1. Cr3Co6InGa2 (space group Immm, no. 71): SevenNet-0 (machine-learned potential) Voigt–Reuss–Hill shear modulus 28.98 GPa, Hill Young's modulus EH 82.61 GPa, highest zone-center phonon frequency of the computed cell 212.5 cm-1, ΔE_mix vs. Fm-3m CrCo2In and Fm-3m CrCo2Ga -4.937 meV/atom, Poisson's ratio (Voigt–Reuss–Hill average) 0.425, polycrystalline longitudinal elastic wave velocity vl 5.086 km s⁻¹
2. TiNbGaC (space group P-6m2, no. 187): PET-OMat-S (machine-learned potential) Voigt–Reuss–Hill shear modulus 99.67 GPa, Hill Young's modulus EH 245.2 GPa, C11 274.8 GPa, C12 85.10 GPa, C13 94.82 GPa, C33 262.0 GPa
3. Rh2InSn (space group P4/mmm, no. 123): PET-OMAD-S (machine-learned potential) Voigt–Reuss–Hill shear modulus 50.09 GPa, Hill Young's modulus EH 136.0 GPa, C11 220.4 GPa, C12 121.2 GPa, C13 138.9 GPa, C33 192.1 GPa
4. ordered Mg0.8Zn0.2O (space group Immm, no. 71): rigid-ion Morse (force field) Voigt–Reuss–Hill shear modulus 103.1 GPa, Hill Young's modulus EH 257.9 GPa, Poisson's ratio (Voigt–Reuss–Hill average) 0.251, polycrystalline longitudinal elastic wave velocity vl 8.516 km s⁻¹, isotropic aggregate VS 4.913 km s⁻¹, Debye temperature ΘD from the average sound velocity 768.6 K
5. Ti4MoV3C4 (space group R3m): PET-OMAD-S (machine-learned potential) (remark: doubtful: the cell is unstable against strain in DFT) Voigt–Reuss–Hill shear modulus 30.15 GPa, Hill Young's modulus EH 85.38 GPa, C11 268.5 GPa, C12 132.8 GPa, C13 102.6 GPa, C33 306.9 GPa
6. NbPd2 (space group Immm, no. 71): PET-OMAD-S (machine-learned potential) Voigt–Reuss–Hill shear modulus 81.92 GPa, Hill Young's modulus EH 216.6 GPa, Poisson's ratio (Voigt–Reuss–Hill average) 0.322, polycrystalline longitudinal elastic wave velocity vl 5.304 km s⁻¹, isotropic aggregate VS 2.718 km s⁻¹, Debye temperature ΘD from the average sound velocity 365.4 K
7. Na2LiTlI4 (space group Cmmm): DFT (LDA) Voigt–Reuss–Hill shear modulus 10.17 GPa, Hill Young's modulus EH 26.49 GPa, highest zone-center phonon frequency of the computed cell 208.7 cm-1, Poisson's ratio (Voigt–Reuss–Hill average) 0.302, polycrystalline longitudinal elastic wave velocity vl 2.646 km s⁻¹, isotropic aggregate VS 1.410 km s⁻¹
8. Li4Ta3NbO12 (space group Im-3m): SevenNet-0 (machine-learned potential) Voigt–Reuss–Hill shear modulus 89.18 GPa, Hill Young's modulus EH 232.2 GPa, C11 418.0 GPa, C12 83.68 GPa, C44 56.93 GPa, Poisson's ratio (Voigt–Reuss–Hill average) 0.302